Computed values

borophosphosilicate glass with a 3:2:14 molar ratio of boron to phosphorus to silicon (model composition Si28B6P4O75), one Xe atom
functional: r2SCAN on r2SCAN+rVV10 geometries
remark: not checked against measurements; the glass is a bond-switching model; in some cells a lower path may be missing, or counted from a lower form of the glass
barrier to permeation (highest point of the easiest path through the glass, relative to the free gas, median over 5 cells): 2.84 eV
barrier to diffusion (highest point of the easiest path through the glass, relative to the lowest site, median over 5 cells): 2.47 eV

am-In2O3, O atom (bonded to 3 In; to 4 In without the defect; 3.74 Å from the defect) at interstitial H (charge -1; as a hydroxyl; nearest metals In at 2.6 Å, In at 2.7 Å, In at 2.8 Å, In at 2.9 Å and In at 2.9 Å)
functional: DFT-r2SCAN
remark: not checked against measurements; a learned potential made the glass; it may ionize in a larger cell; metals trap two of the electrons, and in HSE06 such forms are almost never as stable as charge +1; includes a lasting rearrangement of the glass; without the cell's charged background, about 0.2 eV higher per unit of positive charge; with the core hole its sign may differ
initial-state O 1s binding-energy shift (relative to its element's mean in the defect-free film): -0.03 eV
initial-state O 1s binding-energy shift (relative to the same atom without the defect): 0.06 eV